With GGA-PBE, we obtain for PdPtGeSi (Pm) (-1.5% biaxial strain in the (100) plane) a density of states at the Fermi level of 0.265 states/eV per atom, an energy relative to the unstrained cell of 4.442 meV/atom and a mean in-plane stress, positive in tension of -3.091 GPa.

With r²SCAN, we obtain for MgNiTe2 (P-4m2, tetragonal) a density of states at the Fermi level of 0.766 states/eV per atom and a mean Fermi velocity of 4.028 10⁵ m/s.

Calculations on FeIr3Sn4 (R3, rhombohedral) with BLYP (remark: not the ground state) yield a density of states at the Fermi level of 0.588 states/eV per atom, a spin polarisation near the Fermi level of -68.11 % and a largest spin moment on one atom of 1.597 μB.

With GGA-PBE, we obtain for NiAg (R-3m, rhombohedral) (+2% biaxial strain in the (11-20) plane) a density of states at the Fermi level of 1.050 states/eV per atom, a mean Fermi velocity of 3.217 10⁵ m/s, an energy relative to the unstrained cell of 7.534 meV/atom and a mean in-plane stress, positive in tension of 4.284 GPa.

With r²SCAN, we obtain for CdCu3O4 (Pm, monoclinic) (+1.2% biaxial strain in the (001) plane) a density of states at the Fermi level of 0.571 states/eV per atom.

Calculations on VCr2 (P-3m1, trigonal) with GGA-PBEsol yield a density of states at the Fermi level of 1.079 states/eV per atom and a mean Fermi velocity of 3.636 10⁵ m/s.

Calculations on CuZnAlP2 (Pmmm, orthorhombic) (on the lattice of CuZnAlAs2) with LDA yield a density of states at the Fermi level of 0.462 states/eV per atom.

Calculations on SrZrFe4 (F-43m) (at 4 GPa) with revPBE yield a density of states at the Fermi level of 1.471 states/eV per atom, a spin polarisation near the Fermi level of -26.99 % and a largest spin moment on one atom of 2.037 μB.

With LDA, we obtain for MnNi3 (Pm-3m, cubic) (+1.6% biaxial strain in the (110) plane, other dimensions held) (remark: doubtful) a density of states at the Fermi level of 1.518 states/eV per atom.

With PBE+D3(BJ), we obtain for BaSnO2S (P4/mmm) a density of states at the Fermi level of 0.135 states/eV per atom.

Calculations on TlAuNBi (R3m, rhombohedral) (at 3 GPa) with GGA-PBEsol yield a density of states at the Fermi level of 0.660 states/eV per atom and a mean Fermi velocity of 6.648 10⁵ m/s.

With GGA-PBEsol, we obtain for Pb2Si3Ge5 (I-4m2, tetragonal) (on the lattice of Sn2Si3Ge5) a density of states at the Fermi level of 0.058 states/eV per atom.

With GGA-PBEsol, we obtain for Mn2FeCo (P4/mmm, tetragonal) (+2% uniaxial strain along [001], other dimensions held) (remark: doubtful) a density of states at the Fermi level of 0.874 states/eV per atom.

With PBEsol+SOC, we obtain for RhSn (P6_3/mmc, hexagonal) a density of states at the Fermi level of 0.370 states/eV per atom and a mean Fermi velocity of 7.680 10⁵ m/s.

Calculations on Li2TaOsO6 (R3, rhombohedral) with LDA yield a density of states at the Fermi level of 0.572 states/eV per atom, a spin polarisation near the Fermi level of 32.18 % and a largest spin moment on one atom of 0.587 μB.

Calculations on a sheet of InSc3SeTe5 (on the lattice of BiSc3SeTe5) with LDA (remark: doubtful) yield a density of states at the Fermi level of 0.270 states/eV per atom.

Calculations on InAlSn4O2 (P-6m2, hexagonal) with rVV10 yield a density of states at the Fermi level of 0.426 states/eV per atom.

With GGA-PBEsol, we obtain for SrGa2 (P6/mmm, hexagonal) (remark: doubtful) a density of states at the Fermi level of 0.451 states/eV per atom and a mean Fermi velocity of 5.411 10⁵ m/s.

With rev-vdW-DF2, we obtain for CdGeS2 (I4/mcm, tetragonal) a density of states at the Fermi level of 0.358 states/eV per atom.

Calculations on CoBN2 (P-6m2, hexagonal) with WC yield a density of states at the Fermi level of 0.395 states/eV per atom and a mean Fermi velocity of 5.578 10⁵ m/s.

Calculations on HfIr2 (Fd-3m) with GGA-PBEsol yield a density of states at the Fermi level of 0.878 states/eV per atom, a shear modulus (Hill average) of 140.4 GPa, a Young's modulus (Hill average) of 361.1 GPa, an elastic constant C11 of 428.6 GPa, an elastic constant C12 of 207.2 GPa and an elastic constant C44 of 164.6 GPa.

Calculations on CSi3 (P-4m2, tetragonal) (+4.5% shear strain between [100] and [001]) with GGA-PBE yield a density of states at the Fermi level of 0.120 states/eV per atom, an energy relative to the unstrained cell of 10.50 meV/atom and a shear stress of 5.023 GPa.

With GGA-PBEsol, we obtain for Ti4Al2CN (P-3m1) (at 2.5 GPa) a density of states at the Fermi level of 0.488 states/eV per atom.

Calculations on ZrNbC2 (R-3m, rhombohedral) (-0.75% uniaxial strain along [0001]) with optB88-vdW yield a density of states at the Fermi level of 0.329 states/eV per atom and a mean Fermi velocity of 6.658 10⁵ m/s.

With GGA-PBEsol, we obtain for AsNbSe4 (Cmmm, orthorhombic) a density of states at the Fermi level of 0.268 states/eV per atom.

With r²SCAN, we obtain for CaAu5 (F-43m, cubic) (remark: doubtful: the k-mesh, or the interpolation on it, may be too coarse) a density of states at the Fermi level of 0.310 states/eV per atom.

With GGA-PBE, we obtain for RuNiGe2 (P2_1, monoclinic) (+0.5% biaxial strain in the (010) plane) a density of states at the Fermi level of 0.154 states/eV per atom, an energy relative to the unstrained cell of 0.476 meV/atom and a mean in-plane stress, positive in tension of 1.072 GPa.

With LDA, we obtain for AuPd2 (P-3m1, trigonal) a density of states at the Fermi level of 1.532 states/eV per atom and a mean Fermi velocity of 2.861 10⁵ m/s.

Calculations on C15 NaAu2 (-0.5% biaxial strain in the (001) plane) with r²SCAN yield a density of states at the Fermi level of 0.224 states/eV per atom, an energy relative to the unstrained cell of 0.304 meV/atom and a mean in-plane stress, positive in tension of -0.493 GPa.

With PBE+D3(BJ), we obtain for PbSiAs2 (R3m, rhombohedral) a density of states at the Fermi level of 0.185 states/eV per atom.

With GGA-PBE, we obtain for Ni3InN (Pm-3m, cubic) (remark: doubtful) a density of states at the Fermi level of 0.411 states/eV per atom.

With r²SCAN, we obtain for PbIn9 (C2, monoclinic) a density of states at the Fermi level of 0.418 states/eV per atom.